DFT results

WC predicts that cubic HfO2 in Fm-3m (at 6 GPa) has an electron effective mass of 0.77 electron masses. DFT (PBE) gives MnNbO4 in No. 65 (remark: not the ground state; doubtful: the gap is so narrow that the bands may be inverted) an electron effective mass of 0.94 electron masses. PBE+D3(BJ) gives AlB6N7 in No. 42 (external pressure of 4 GPa) an electron effective mass of 0.50 electron masses. PBEsol+D3 gives BeZn3S4 in No. 156 (biaxial ε∥ = -1%, (11-20) plane) an electron effective mass of 0.21 electron masses. DFT-LDA predicts that Sn4SSe7 in C2 (remark: doubtful: it relaxed to a cell whose proportions differ from the given one's by over 8%) has an electron effective mass of 0.14 electron masses. DFT (PBE) gives Sr2Ta2O7 (strontium pyrotantalate) in No. 227 an electron effective mass of 0.75 electron masses. LAK predicts that Zn2SSe in No. 156 (biaxial ε∥ = +0.8%, (0001) plane) has an electron effective mass of 0.19 electron masses. DFT (PBE) gives Ga2Al3P3As2 in No. 160 (biaxially strained by +1.5% in the (0001) plane, cell otherwise fixed) an electron effective mass of 0.11 electron masses. SCAN predicts that Y3Ga2Al3N8 in No. 6 (in the In3Ga2Al3N8 lattice) (remark: doubtful: the cell isn't fully relaxed) has an electron effective mass of 0.32 electron masses. r2SCAN meta-GGA gives Ga4P2AsSb in Pm an electron effective mass of 0.08 electron masses. DFT (PBE) predicts that an ultrathin sheet of MoO3 (molybdenum trioxide) (ε_biax = +2.25% in plane) has an electron effective mass of 0.97 electron masses. DFT (PBE) gives LaYAl2O6 in I-42m (+1% biaxial strain in the (100) plane) an electron effective mass of 0.64 electron masses. DFT (PBEsol) gives forsterite (magnesium orthosilicate) (-4.5% strain along the [100] axis, no transverse cell relaxation) an electron effective mass of 0.42 electron masses. DFT (PBE) gives cubic potassium hexafluorosilicate an electron effective mass of 0.58 electron masses. r2SCAN meta-GGA predicts that GaAl2InO6 in No. 146 (shear strain of +2.25% between the [1-100] and [0001] directions) (remark: doubtful: the differences between the cells may be largely numerical noise or rounding) has an electron effective mass of 0.32 electron masses. optB88-vdW predicts that HfSiC2 in P3m1 (-1.5% biaxial strain in the (11-20) plane, other dimensions held) has an electron effective mass of 0.54 electron masses. PBE+D4 gives CdHgZn3Te5 in No. 8 (+3% strain along the [001] axis, no transverse cell relaxation) an electron effective mass of 0.04 electron masses. DFT (PBE) gives an ultrathin sheet of BiSBr (bismuth sulfobromide) (ε_biax = +1.5% in plane) an electron effective mass of 0.13 electron masses. r2SCAN meta-GGA gives WSSe in No. 187 an electron effective mass of 0.44 electron masses. DFT (PBEsol) predicts that CsAlO2 (cesium aluminate) in No. 227 has an electron effective mass of 0.34 electron masses. r2SCAN meta-GGA gives geikielite (magnesium titanate) in No. 148 (remark: doubtful) an electron effective mass of 3.67 electron masses. As measured, BaTiO3 (P4mm) has an electron mass of 6.5 m_e (n-type). GLLB-SC predicts that cubic barium titanate (+1% strain along the [110] axis, no transverse cell relaxation) has an electron effective mass of 0.77 electron masses. DFT-LDA predicts that antifluorite sodium selenide (biaxial ε∥ = +1%, (110) plane) has an electron effective mass of 0.22 electron masses. vdW-DF2 predicts that rock-salt BaSe in Fm-3m (at 0.5 GPa) has an electron effective mass of 0.39 electron masses.